Simulation summary

1. bare W(110), reaction [C6H5N]H* + Hf(NEtMe)4 → [C6H5N]Hf(NEtMe)3* + HNEtMe (Hf(NEtMe)4 = tetrakis(ethylmethylamido)hafnium) at a full inhibitor layer of aniline (bound by aniline → C6H6N* + ½ H2; 2.7 per nm²), 1.48 nm² cell: optB88-vdW//r²SCAN+rVV10 (remark: not checked against measurements) transition-state level, with the zero of energy at the separated reactants -0.35 eV, energy barrier with respect to the adsorbed state 0.88 eV, ΔE_rxn (separated reactants → adsorbed products) -0.54 eV, overall energy change of reaction from isolated reactants to isolated products -0.49 eV
2. methylated amorphous SiO₂ with 2.8 Si-CH₃/nm² and 1.4 OH/nm² (model of SiOCH), reaction [C7H17NO2Si]H* + Ru(EtCp)2 → [C7H17NO2Si]Ru(EtCp)* + EtCpH (Ru(EtCp)2 = bis(ethylcyclopentadienyl)ruthenium) at a full inhibitor layer of (3-aminopropyl)triethoxysilane (bound by APTES + H* → SiC7H18NO2* + C2H6O; 0.7 per nm²), 1.45 nm² of surface per supercell: ωB97M-V//r²SCAN+rVV10 (remark: not checked against measurements; an unconfirmed saddle; one patch of a glass that a learned potential made; the slab may have a lower form) transition-state level, with the zero of energy at the separated reactants 1.84 eV, energy barrier with respect to the adsorbed state 2.78 eV
3. clean (100)-oriented TiN surface, reaction [C5H9O2]* + Mo(CO)6 → [C5H9O2]Mo(CO)5* + CO at a full inhibitor layer of pivalic acid (bound by tBuCOOH → C5H9O2* + ½ H2; 3.9 per nm²), less one molecule per cell,, 1.78 nm² of surface per supercell: rev-vdW-DF2//r²SCAN+rVV10 (remark: not checked against measurements; from a constrained structure, not a true saddle) transition-state level, with the zero of energy at the separated reactants 4.59 eV
4. bare Ru(0001), reaction Co(iPr-amd)2 → Co(iPr-amd)* + iPr-amd* (Co(iPr-amd)2 = bis(N,N'-diisopropylacetamidinato)cobalt), 1.57 nm² cell: r²SCAN+rVV10 (remark: this method missed its lab check on barriers; a higher saddle may lie on the way; crowded by its periodic images) transition-state level, with the zero of energy at the separated reactants -3.84 eV
5. bare Cu(111) surface, reaction Co(CO)3(NO) → Co(CO)2(NO)* + CO* at a full inhibitor layer of butanethiol (bound by BuSH → C4H9S* + ½ H2; 6.1 per nm²), 1.48 nm² of surface per supercell: r²SCAN+rVV10 (remark: not checked against measurements; from a constrained structure, not a true saddle; the inhibitors move aside, over an unknown barrier) transition-state level, with the zero of energy at the separated reactants 3.25 eV, energy barrier with respect to the adsorbed state 3.57 eV, E_TS(inhibited) − E_TS(uninhibited), each at its best site 4.16 eV
6. amorphous HfO₂ film surface with an areal OH density of 6.7/nm², reaction [C4H9S]* + ZnEt2 → Et* + [C4H9S]ZnEt (ZnEt2 = diethylzinc) at a full inhibitor layer of butanethiol (bound by BuSH + OH* → C4H9S* + H2O; 3.3 per nm²), 1.19 nm² of surface per supercell: rev-vdW-DF2//r²SCAN+rVV10 (remark: not checked against measurements; from a constrained structure, not a true saddle; one patch of a glass that a learned potential made; the constraint may raise the top) transition-state level, with the zero of energy at the separated reactants 0.32 eV, energy barrier with respect to the adsorbed state 0.76 eV